Calculated properties

Crystal  Symmetry  System  Theory  Result
trigonal La3Ga5ZrO14  P321  mobile electrons  r2SCAN+SOC  Seebeck coefficient at 900 K (doping 1e+18 per cm³) -541 μV/K; Seebeck coefficient at 900 K (doping 1e+19 per cm³) -344 μV/K; Seebeck coefficient at 900 K (doping 1e+20 per cm³) -161 μV/K
monoclinic Ag2Ga2GeO6  C2/m  positive charge carriers (holes)  HSE06+SOC  Seebeck coefficient at 900 K (doping 1e+18 per cm³) 747 μV/K; Seebeck coefficient at 900 K (doping 1e+19 per cm³) 548 μV/K; Seebeck coefficient at 900 K (doping 1e+20 per cm³) 350 μV/K; Seebeck coefficient at 900 K (doping 1e+21 per cm³) 155 μV/K